When an added P atom (bonded to 3 Si at 2.29 to 2.31 Å; 0.6 Å into the Si from the interface) at a Si dangling bond (backed by three Si, a model of the Pb1 centre) with P in place of the Si (charge 0; 0.6 Å into the Si from the interface) in a stack of (001)Si/SiO₂ structure is calculated with HSE06 ΔSCF (remark: atoms' shifts narrowly missed their lab check; one small model of the interface), the Si-VBM-referenced P 2p3/2 binding energy Eb with single-line calibration to experiment is 128.45 eV.